DFT results

1. InAuCuBi (P3m1), (11-20) surface, 6.5 Å film: r2SCAN work function Φ 4.47 eV
2. Pd₄CaP₂ (P4₂/mnm), (0 0 1)-oriented surface, 5.5 Å film: HISS work function Φ 4.05 eV
3. Hf₃Te₂ (I4/mmm), 2D slab, 3 layers: r2SCAN+rVV10 work function Φ 4.06 eV
4. GaIr₂LaGe (P4/nmm), (1 0 0)-oriented surface, 8.4 Å film: HISS work function Φ 3.83 eV
5. NbHf₃VC₅, film, in (010) orientation,, about 9 Å thick (on the ordered crystal's own axes), with Ta for the outermost Nb: HSE06 work function Φ 3.74 eV
6. RuWTi₂ (P4/mmm), (1 1 0)-oriented surface, 4.3 Å film: MS0 work function Φ 4.12 eV
7. InZnSc (P6₃mc), (112̄0)-oriented surface, 4.5 Å film: BEEF-vdW work function Φ 4.24 eV
8. TiZrN (C2/m), (0 0 1)-oriented surface, 19.7 Å film: vdW-DF-C09 work function Φ 3.19 eV